DFT results

Q: What does DFT-PBEsol give for HfVO4 in P-42_1m, tetragonal (biaxial ε∥ = +2%, (001) plane)?
A: The density of electronic states g(E) within roughly 0.4 eV on either side of the Fermi level is 0.371 states/eV per atom, the spin polarisation of the electronic states near the Fermi level is 95.70 %, the largest atomic spin magnetic moment is 0.982 μ_B, the elastic strain energy is 10.10 meV per atom and the average in-plane normal stress (+ tensile, − compressive) is 7.279 GPa.

Q: What does DFT-PBE give for Sn2Si4C5Ge in P3m1, trigonal?
A: The density of electronic states g(E) within roughly 0.4 eV on either side of the Fermi level is 0.117 states/eV per atom.

Q: What does DFT (r2SCAN) give for Hf2ZrTaO8 in Amm2, orthorhombic (-4.5% [010] uniaxial strain) (remark: doubtful: the average over energy may be far from the value at the Fermi level itself, and can even change the other way)?
A: The density of electronic states g(E) within roughly 0.4 eV on either side of the Fermi level is 0.309 states/eV per atom.

Task: estimate the revPBE result for ordered NbAs0.5P0.5 in Cm, monoclinic.
Answer: density of electronic states g(E) within roughly 0.4 eV on either side of the Fermi level 0.295 states/eV per atom

Q: What does revPBE give for ordered W0.5Mo0.5N in C2/m, monoclinic (-0.5% [010] uniaxial strain) (remark: doubtful: the average over energy may be far from the value at the Fermi level itself, and can even change the other way)?
A: The density of electronic states g(E) within roughly 0.4 eV on either side of the Fermi level is 0.459 states/eV per atom.

Task: estimate the rev-vdW-DF2 result for Ta5W3C8 in R-3m, rhombohedral.
Answer: density of electronic states g(E) within roughly 0.4 eV on either side of the Fermi level 0.360 states/eV per atom

Q: What does DFT (r2SCAN) give for VNbMo2O10 in P4mm, tetragonal?
A: The density of electronic states g(E) within roughly 0.4 eV on either side of the Fermi level is 0.202 states/eV per atom, the spin polarisation of the electronic states near the Fermi level is -27.67 % and the largest atomic spin magnetic moment is 0.800 μ_B.

Q: What does WC give for ZrMoPt4Si6 in Pm, monoclinic (+1.5% [001] uniaxial strain)?
A: The density of electronic states g(E) within roughly 0.4 eV on either side of the Fermi level is 0.287 states/eV per atom.

Task: estimate the rVV10 result for Sn4C9Si3 in P3m1, trigonal (biaxial ε∥ = +2.4%, (0001) plane).
Answer: density of electronic states g(E) within roughly 0.4 eV on either side of the Fermi level 0.157 states/eV per atom, elastic strain energy 14.76 meV per atom and average in-plane normal stress (+ tensile, − compressive) 6.972 GPa

Q: What does LAK give for HfZrVRe3 in P6_3mc, hexagonal (biaxial ε∥ = +3%, (0001) plane)?
A: The density of electronic states g(E) within roughly 0.4 eV on either side of the Fermi level is 0.638 states/eV per atom.

Q: What does RPBE give for Mg10TlIn in C2?
A: The density of electronic states g(E) within roughly 0.4 eV on either side of the Fermi level is 0.392 states/eV per atom.

Q: What does DFT-PBEsol give for CsNaCd8Bi6 in Pmmm, orthorhombic (biaxial ε∥ = +1.5%, (001) plane)?
A: The density of electronic states g(E) within roughly 0.4 eV on either side of the Fermi level is 0.294 states/eV per atom.

Q: What does DFT (r2SCAN) give for Hf2Ti6CN3 in C2/m, monoclinic?
A: The density of electronic states g(E) within roughly 0.4 eV on either side of the Fermi level is 0.474 states/eV per atom.

Task: estimate the DFT (r2SCAN) result for HfZrRe2Si2 in Pm.
Answer: density of electronic states g(E) within roughly 0.4 eV on either side of the Fermi level 0.237 states/eV per atom

Q: What does DFT-PBEsol give for Ti3CN2 in C2/m, monoclinic (biaxial ε∥ = -1%, (001) plane)?
A: The density of electronic states g(E) within roughly 0.4 eV on either side of the Fermi level is 0.341 states/eV per atom, the elastic strain energy is 3.780 meV per atom and the average in-plane normal stress (+ tensile, − compressive) is -6.223 GPa.

Task: estimate the DFT (r2SCAN) result for WTiAl10 in P312, trigonal (remark: doubtful).
Answer: density of electronic states g(E) within roughly 0.4 eV on either side of the Fermi level 0.443 states/eV per atom

Task: estimate the DFT (LDA) result for Na8InHg3Pb4 in P-6m2 (+3% biaxial strain in the (0001) plane).
Answer: density of electronic states g(E) within roughly 0.4 eV on either side of the Fermi level 0.266 states/eV per atom, elastic strain energy 11.69 meV per atom and average in-plane normal stress (+ tensile, − compressive) 2.260 GPa

Q: What does DFT-PBEsol give for V6O7F5 in C2?
A: The density of electronic states g(E) within roughly 0.4 eV on either side of the Fermi level is 0.444 states/eV per atom, the spin polarisation of the electronic states near the Fermi level is 95.71 %, the largest atomic spin magnetic moment is 1.523 μ_B and the energy relative to the Amm2 ordering with 62% unlike pairs is -63.19 meV per atom.

Q: What does PW91 give for nickel in Fm-3m, cubic (alternating spin-up and spin-down (111) planes) (remark: doubtful)?
A: The density of electronic states g(E) within roughly 0.4 eV on either side of the Fermi level is 2.091 states/eV per atom.

Q: What does revPBE give for MoRu3 in P3m1 (+3% uniaxial strain along [0001])?
A: The density of electronic states g(E) within roughly 0.4 eV on either side of the Fermi level is 0.944 states/eV per atom.

Q: What does RPBE give for Pb3ZrNb2O9 in P4mm (+1.6% uniaxial strain along [001])?
A: The density of electronic states g(E) within roughly 0.4 eV on either side of the Fermi level is 0.288 states/eV per atom.

Q: What does DFT (r2SCAN) give for ZrAl5C6 in C2/m, monoclinic (+3% shear deformation between [010] and [001])?
A: The density of electronic states g(E) within roughly 0.4 eV on either side of the Fermi level is 0.499 states/eV per atom, the elastic strain energy is 1.808 meV per atom and the τ is 1.836 GPa.

Task: estimate the GFN1-xTB (tight binding) result for WMo2ReS8 in Pmm2, orthorhombic (+0.75% [001] uniaxial strain) (remark: doubtful: the average over energy may be far from the value at the Fermi level itself, and can even change the other way).
Answer: density of electronic states g(E) within roughly 0.4 eV on either side of the Fermi level 0.232 states/eV per atom

Task: estimate the DFT-PBE result for PdNi6AuIn4 in Pmm2 (+1.6% biaxial strain in the (001) plane, other dimensions held).
Answer: density of electronic states g(E) within roughly 0.4 eV on either side of the Fermi level 0.786 states/eV per atom, elastic strain energy 6.465 meV per atom and average in-plane normal stress (+ tensile, − compressive) 3.570 GPa